{"formula": "low-density a-InGaZnO4 (ρ = 5.24 g/cm³)", "case": "In atom (neighbours O at 2.08, 2.12 and 2.14 Å; nearest metal Zn at 3.08 Å; 2.92 Å from the defect) with the most spin in its sphere at an O vacancy holding one H (charge 0; as H on metal; the missing O was bonded to 2 Ga and 1 Zn; nearest metals Ga at 1.8 Å, Ga at 1.8 Å, In at 3.0 Å, Zn at 3.1 Å and Zn at 4.0 Å)", "xc": "r2SCAN", "remark": "not checked against measurements; a learned potential made the glass; this method's Ga and In couplings were 30 to 70% too small in two measured radicals; the isotropic part lacks core polarization; this form is never the stable one in HSE06", "isotropic ¹¹⁵In HFCC [MHz]": 7109, "¹¹⁵In hyperfine interaction along the principal axis of weakest coupling [MHz]": 7007, "A_mid(¹¹⁵In) (hyperfine principal value of intermediate magnitude) [MHz]": 7009, "principal ¹¹⁵In hyperfine coupling constant of greatest magnitude [MHz]": 7313}
{"formula": "amorphous In-Ga-O with In:Ga = 1:2", "case": "In atom (neighbours O at 2.09, 2.12, 2.13, 2.26, 2.35 and 2.62 Å; nearest metal Ga at 3.10 Å; 5.3 Å from the defect) at an O vacancy (charge +1; the missing O was bonded to 1 In and 2 Ga; nearest metals Ga at 2.0 Å, In at 2.0 Å, Ga at 2.5 Å, Ga at 3.0 Å and Ga at 3.4 Å)", "xc": "LAK on r2SCAN geometries", "remark": "not checked against measurements; a learned potential made the glass; the isotropic part lacks core polarization; this form is never the stable one in HSE06", "isotropic ¹¹⁵In HFCC [MHz]": 76.2, "¹¹⁵In hyperfine interaction along the principal axis of weakest coupling [MHz]": 75.0, "A_mid(¹¹⁵In) (hyperfine principal value of intermediate magnitude) [MHz]": 75.1, "principal ¹¹⁵In hyperfine coupling constant of greatest magnitude [MHz]": 78.6}
{"formula": "a-InGaZnO (In:Ga:Zn = 5:1:6)", "case": "In atom (neighbours O at 2.09, 2.15, 2.21, 2.22, 2.24 and 2.63 Å; nearest metal Zn at 3.13 Å; 5.18 Å from the defect) at an O vacancy holding one H (charge 0; as H on metal; the missing O was bonded to 1 In, 1 Ga and 2 Zn; nearest metals Ga at 1.6 Å, In at 2.0 Å, Zn at 2.6 Å, Zn at 2.7 Å and Zn at 2.7 Å)", "xc": "r2SCAN", "remark": "not checked against measurements; a learned potential made the glass; it may ionize in a larger cell; this method's Ga and In couplings were 30 to 70% too small in two measured radicals; the isotropic part lacks core polarization; this form is never the stable one in HSE06", "isotropic ¹¹⁵In HFCC [MHz]": 153, "¹¹⁵In hyperfine interaction along the principal axis of weakest coupling [MHz]": 150, "A_mid(¹¹⁵In) (hyperfine principal value of intermediate magnitude) [MHz]": 151, "principal ¹¹⁵In hyperfine coupling constant of greatest magnitude [MHz]": 159}
{"formula": "a-InGaZnO (In:Ga:Zn = 1:4:1)", "case": "In atom (neighbours O at 2.06, 2.12 and 2.28 Å; nearest metal Ga at 2.80 Å; 1.72 Å from the defect) at an O vacancy with one H 3.0 Å away (charge 0; as a hydroxyl; the missing O was bonded to 1 In and 2 Ga; the metals nearest to the vacant site are Ga at 1.4 Å, In at 1.7 Å, Ga at 1.7 Å, Ga at 3.3 Å and Ga at 3.4 Å)", "xc": "r2SCAN", "remark": "not checked against measurements; a learned potential made the glass; it may ionize in a larger cell; this method's Ga and In couplings were 30 to 70% too small in two measured radicals; the isotropic part lacks core polarization", "isotropic ¹¹⁵In HFCC [MHz]": 3808, "¹¹⁵In hyperfine interaction along the principal axis of weakest coupling [MHz]": 3766, "A_mid(¹¹⁵In) (hyperfine principal value of intermediate magnitude) [MHz]": 3772, "principal ¹¹⁵In hyperfine coupling constant of greatest magnitude [MHz]": 3885}
{"formula": "a-InGaZnO (In:Ga:Zn = 10:1:1)", "case": "In atom (neighbours O at 2.05, 2.10, 2.12 and 2.16 Å; nearest metal In at 3.13 Å; 2.19 Å from the defect) at an O vacancy (charge +1; the missing O was bonded to 3 In; nearest metals In at 2.2 Å, In at 2.3 Å, In at 2.8 Å, Zn at 3.6 Å and In at 3.7 Å)", "xc": "HSE06 on r2SCAN geometries", "remark": "not checked against measurements; a learned potential made the glass; it may ionize in a larger cell; this method's Ga and In couplings were 30 to 70% too small in two measured radicals; the isotropic part lacks core polarization; this form is never the stable one in HSE06", "isotropic ¹¹⁵In HFCC [MHz]": 1003, "¹¹⁵In hyperfine interaction along the principal axis of weakest coupling [MHz]": 971, "A_mid(¹¹⁵In) (hyperfine principal value of intermediate magnitude) [MHz]": 973, "principal ¹¹⁵In hyperfine coupling constant of greatest magnitude [MHz]": 1066}
{"formula": "a-InGaZnO (In:Ga:Zn = 1:3:6)", "case": "In atom (neighbours O at 2.10, 2.11, 2.13, 2.21 and 2.29 Å; nearest metal Zn at 3.19 Å; 4.59 Å from the defect) at an O vacancy holding one H (charge 0; as H on metal; the missing O was bonded to 1 Ga and 3 Zn; nearest metals Zn at 1.5 Å, Zn at 1.9 Å, Zn at 2.3 Å, Ga at 2.5 Å and In at 3.6 Å)", "xc": "r2SCAN", "remark": "not checked against measurements; a learned potential made the glass; it may ionize in a larger cell; this method's Ga and In couplings were 30 to 70% too small in two measured radicals; the isotropic part lacks core polarization; this form is never the stable one in HSE06", "isotropic ¹¹⁵In HFCC [MHz]": 197, "¹¹⁵In hyperfine interaction along the principal axis of weakest coupling [MHz]": 192, "A_mid(¹¹⁵In) (hyperfine principal value of intermediate magnitude) [MHz]": 192, "principal ¹¹⁵In hyperfine coupling constant of greatest magnitude [MHz]": 206}
{"formula": "a-InGaZnO (In:Ga:Zn = 5:1:3)", "case": "In atom (neighbours O at 2.07, 2.09, 2.11, 2.20 and 2.23 Å; nearest metal In at 3.21 Å; 5.32 Å from the defect) at an O vacancy holding one H (charge 0; as H on metal; the missing O was bonded to 2 In and 2 Zn; nearest metals Zn at 2.0 Å, In at 2.1 Å, In at 2.1 Å, Zn at 3.2 Å and Zn at 3.5 Å)", "xc": "r2SCAN", "remark": "not checked against measurements; a learned potential made the glass; it may ionize in a larger cell; this method's Ga and In couplings were 30 to 70% too small in two measured radicals; the isotropic part lacks core polarization; this form is never the stable one in HSE06", "isotropic ¹¹⁵In HFCC [MHz]": 91.0, "¹¹⁵In hyperfine interaction along the principal axis of weakest coupling [MHz]": 88.4, "A_mid(¹¹⁵In) (hyperfine principal value of intermediate magnitude) [MHz]": 88.9, "principal ¹¹⁵In hyperfine coupling constant of greatest magnitude [MHz]": 95.7}
{"formula": "a-InGaZnO (In:Ga:Zn = 4:2:3)", "case": "In atom (neighbours O at 2.11, 2.13, 2.14 and 2.22 Å; nearest metal Ga at 3.14 Å; 1.69 Å from the defect) with the most spin in its sphere at an O vacancy with one H 3.5 Å away (charge 0; as H on metal; the missing O was bonded to 1 In, 1 Ga and 2 Zn; the metals nearest to the vacant site are In at 1.7 Å, In at 2.2 Å, In at 2.3 Å, Zn at 2.9 Å and Ga at 3.4 Å)", "xc": "LAK on r2SCAN geometries", "remark": "not checked against measurements; a learned potential made the glass; the isotropic part lacks core polarization; this form is never the stable one in HSE06", "isotropic ¹¹⁵In HFCC [MHz]": 2249, "¹¹⁵In hyperfine interaction along the principal axis of weakest coupling [MHz]": 2160, "A_mid(¹¹⁵In) (hyperfine principal value of intermediate magnitude) [MHz]": 2163, "principal ¹¹⁵In hyperfine coupling constant of greatest magnitude [MHz]": 2425}
{"formula": "amorphous In-Ga-Zn oxide (In:Ga:Zn = 1:1:4)", "case": "In atom (neighbours O at 2.03, 2.15, 2.19 and 2.26 Å; H at 1.78 Å; nearest metal Zn at 3.00 Å; 1.78 Å from the defect) at an O vacancy with one H 2.5 Å away (charge 0; as H on metal; the missing O was bonded to 1 In, 1 Ga and 2 Zn; the metals nearest to the vacant site are Ga at 1.8 Å, Zn at 2.1 Å, In at 2.4 Å, Zn at 2.5 Å and Ga at 3.3 Å)", "xc": "r2SCAN", "remark": "not checked against measurements; a learned potential made the glass; this method's Ga and In couplings were 30 to 70% too small in two measured radicals; the isotropic part lacks core polarization; this form is never the stable one in HSE06", "isotropic ¹¹⁵In HFCC [MHz]": -55.7, "¹¹⁵In hyperfine interaction along the principal axis of weakest coupling [MHz]": -48.8, "A_mid(¹¹⁵In) (hyperfine principal value of intermediate magnitude) [MHz]": -58.0, "principal ¹¹⁵In hyperfine coupling constant of greatest magnitude [MHz]": -60.4}